Within MACE-MPA-0 (machine-learned potential), trigonal CaSi2Ge2 in P-3m1, #164 is found to have a volume of 21 Å³/atom.
Experiment gives Pd (Fm-3m) a = 3.89 Å (fcc, 298 K) and a density of 12.02 g/cm³ (cubic, 293 K). fcc palladium was studied in PBEsol, where its lattice constant a equals 3.876 Å, its density equals 12.14 g/cm³ and its mean distance to the nearest neighbour equals 2.741 Å.
Within LDA (VWN), γ-CuTi-type ZrAg is found to have a density of states within about 0.2 eV of the Fermi level of 0.564 states/eV per atom and a mean Fermi velocity of 4.790 10⁵ m/s.
tetragonal MoTi2N3 in I4/mmm, #139 was studied in PET-OMAD-S (machine-learned potential) (remark: without LO-TO splitting), where its top optical phonon equals 587 cm-1.